Sr<sub>4</sub>Pd<sub>2</sub>Au (No. 8) | r2SCAN meta-GGA | states at the Fermi level: 0.38 per eV per atom
Ni<sub>15</sub>PdGe<sub>4</sub> (No. 123) | r2SCAN meta-GGA | states at the Fermi level: 0.76 per eV per atom
Ni5Rh2Pt2 (C2/m) | r2SCAN meta-GGA | states at the Fermi level: 0.95 per eV per atom
Ca<sub>6</sub>ZnGa<sub>5</sub> (No. 65) | r2SCAN meta-GGA | states at the Fermi level: 0.45 per eV per atom
Sc<sub>6</sub>MgAl<sub>2</sub> (No. 136) | r2SCAN meta-GGA | states at the Fermi level: 0.81 per eV per atom
La<sub>3</sub>PdAg (No. 12) | r2SCAN meta-GGA | states at the Fermi level: 0.96 per eV per atom
V4Ni2N (Fd-3m) | r2SCAN meta-GGA | states at the Fermi level: 0.63 per eV per atom
Hf<sub>2</sub>NbFe<sub>5</sub>B<sub>2</sub> (No. 127) | r2SCAN meta-GGA | states at the Fermi level: 0.19 per eV per atom
V<sub>2</sub>Rh<sub>5</sub>Ir (No. 38) | r2SCAN meta-GGA | states at the Fermi level: 0.53 per eV per atom
Ti3Fe4Ge2Si2 (Immm) | r2SCAN meta-GGA | states at the Fermi level: 0.35 per eV per atom
Ti<sub>6</sub>RhTe<sub>2</sub> (No. 189) | r2SCAN meta-GGA | states at the Fermi level: 0.80 per eV per atom
Ni<sub>3</sub>AlSi (No. 12) | r2SCAN meta-GGA | states at the Fermi level: 0.43 per eV per atom
Ba<sub>6</sub>Au<sub>3</sub>Ge (No. 11) | r2SCAN meta-GGA | states at the Fermi level: 0.66 per eV per atom
Pd3Au4Bi (Immm) | r2SCAN meta-GGA | states at the Fermi level: 0.45 per eV per atom
Pd13Sb2 (P-1) | r2SCAN meta-GGA | states at the Fermi level: 0.59 per eV per atom
Pa<sub>2</sub>CH<sub>2</sub> (No. 164) | r2SCAN meta-GGA | states at the Fermi level: 0.51 per eV per atom